First-principles data

Compound; Symmetry; Case; Method; Remark; Result
Fe3CuSb4Te4; Pm, No. 6; -; PBEsol+DMFT; not the ground state; "max. long-lived d moment (PM state) 2.463 μ_B; largest unscreened (instantaneous) d-shell local moment 2.629 μ_B"
TaNb2Si6; C222, No. 21; (001) slab, 6.6 Å film; PBEsol+DMFT; -; "max. long-lived d moment (PM state) 0.172 μ_B; largest unscreened (instantaneous) d-shell local moment 1.750 μ_B; quasiparticle mass enhancement 1.062"